DFT results

O vacancy with added H near the interface of orthorhombic Hf0.5Zr0.5O2(100) on amorphous SiO2, 0.7 Å into the orthorhombic Hf0.5Zr0.5O2 from interface 1 / TASK (remark: one site in one model; the same calculation in HSE06 missed its lab check) / (+1/0) charge transition level above the VBM of orthorhombic Hf0.5Zr0.5O2: 4.96 eV
interstitial hydrogen close to the interface of o-Hf0.5Zr0.5O2(100) with amorphous Al2O3, 2.5 Å into the amorphous Al2O3 from interface 2, bonded to 1 O at charge +1, bonded to 2 Al at charge -1 / r²SCAN (remark: one site in one model; a metastable level in HSE06; the same calculation in HSE06 missed its lab check) / (0/-1) charge transition level above the VBM of orthorhombic Hf0.5Zr0.5O2: 1.07 eV